{"compound": "the reaction SiHCl3* → SiCl3* + H* on Si-terminated CoSi2(111) precovered with 2.7 Me-amd per nm²", "system": "1.49 nm² cell, Me-amd: N,N'-dimethylacetamidinate", "method": "r²SCAN+rVV10//rev-vdW-DF2", "remark": "the same calculation in rev-vdW-DF2 missed its lab check on clean surfaces' barriers; the layer has a lower arrangement that the search missed; the barrier may be too low, as DFT didn't follow the whole path", "ETS − EIS, with the adsorbed reactant as initial state [eV]": 0.56, "transition-state energy relative to the gas-phase reactant [eV]": 0.11}
{"compound": "antipolar orthorhombic Pbca ZrO₂ with cation fractions of 6.25% calcium and 6.25% tungsten", "system": "stress-free, one quasi-random Zr28Ca2W2O64 cell", "method": "HSE06 on r²SCAN+rVV10 geometries", "remark": "not checked against measurements", "E_HOMO − E_HOMO(polar Pca2_1 phase), anion-aligned [eV]": -0.07, "E_CBM − E_CBM(polar Pca21 phase), aligned at the anions [eV]": -0.10}
{"compound": "amorphous In-Ga mixed oxide with a molar In-to-Ga ratio of 2:1", "system": "O atom (bonded to 2 In and 1 Ga at 2.01 to 2.11 Å), defect-free, quenched sample 3", "method": "LAK on r²SCAN geometries", "remark": "such values missed their lab check; a learned potential made the glass", "¹⁷O quadrupolar coupling constant C_Q [MHz]": 3.24}
{"compound": "gas-phase reaction Ti(N(CH3)2)4 + SiH3NHSiH3 → Ti(N(SiH3)2)(N(CH3)2)3 + HN(CH3)2", "system": "second reactant: a molecular model of an imide bridge; surface modeled: silicon nitride", "method": "transition-state theory with Eckart tunneling on PBE0-D3(BJ)//ωB97X-D3(BJ)", "remark": "not checked against measurements; one step's saddle wasn't found in DFT", "log10 of the high-pressure-limit rate constant (cm³ molecule⁻¹ s⁻¹) at 100 °C": -20.3, "log10 of the high-pressure-limit rate constant (cm³ molecule⁻¹ s⁻¹) at 200 °C": -19.4, "log10 of the high-pressure-limit rate constant (cm³ molecule⁻¹ s⁻¹) at 300 °C": -18.8, "log10 of the high-pressure-limit rate constant (cm³ molecule⁻¹ s⁻¹) at 400 °C": -18.3}
{"compound": "distorted, bare (100) slab of cubic TaN", "system": "Si atom (bonded to 3 H and N) of intact adsorbed trisilylamine, coverage 0.65 per nm²", "method": "r²SCAN ΔSCF on r²SCAN+rVV10 geometries", "remark": "not checked against measurements; the thin slab distorts; the surface is metastable, as it has a lower form; the slab is probably too thin, so it may be 0.4 eV off; at best metastable, as a reacted form is lower; a bond of the surface opens", "ΔBE(Si 2p3/2) vs. Si bonded to 3 H and N in SiH₃(NSi₂H₆)(g) (adsorbate-free surface work function added) [eV]": -2.20, "initial-state part of the Si 2p3/2 shift (relative to Si bonded to 3 H and N in gaseous SiH3(NSi2H6), after adding the adsorbate-free surface's work function) [eV]": 0.16, "final-state (screening) part of the Si 2p3/2 shift (relative to Si bonded to 3 H and N in gaseous SiH3(NSi2H6), after adding the adsorbate-free surface's work function) [eV]": -2.36}
{"compound": "amorphous Si₃N₄ surface terminated with 4.3 NH₂ and 4.3 NH per nm²", "system": "etch step (*N)3Si(NH2) + HF(g) → (*N)3SiF + NH3(g) (HF replacing NH2, with a neighbouring group of the surface as the proton's relay), at the Si that starts bonded to N at 1.73, N at 1.73, N at 1.79 and N at 1.79 Å, whose 1.73 Å bond breaks, 1.16 nm² cell", "method": "r²SCAN+rVV10", "remark": "not checked against measurements; its edge-sharing tetrahedra may be unusually reactive; one patch of a glass that a learned potential made; one site of one small amorphous model; the surface is metastable, as it has a lower form", "reaction energy ΔEr (free reactants → free products) [eV]": -1.08, "ΔE (separated reactants → adsorbed products) [eV]": -1.40, "desorption energy E_des of the volatile product [eV]": 0.32}
{"compound": "reaction Co(acac)3* → Co(CH3C(O)CHC(CH2)O)(acac)2* + H* on Co/Si-terminated CoSi(100) precovered with 2.6 CH3 per nm²", "system": "1.56 nm² cell, acac: acetylacetonate", "method": "harmonic transition-state theory on RPBE//rev-vdW-DF2", "remark": "may be too fast, as any rise to the separated fragments isn't counted; the reactant is unbound in this method, so this means little", "decadic logarithm of the forward rate coefficient in s⁻¹ at 200 °C": 2.4, "decadic logarithm of the forward rate coefficient in s⁻¹ at 300 °C": 4.1, "decadic logarithm of the forward rate coefficient in s⁻¹ at 400 °C": 5.3}
{"compound": "the reaction Ru(C2H5)Cp(CO)2* + O* → Ru(C2H4)Cp(CO)2* + OH* on Ru(0001)", "method": "harmonic transition-state theory on r²SCAN+rVV10//rev-vdW-DF2", "remark": "the same calculation in rev-vdW-DF2 missed its lab check on barriers; a ligand is bound by another atom than usual; an adsorbate's ring lies on the surface, and has nearly left its metal", "log10 of the reverse rate constant in s⁻¹ at 300 °C, per site at unit coverages": -9.7}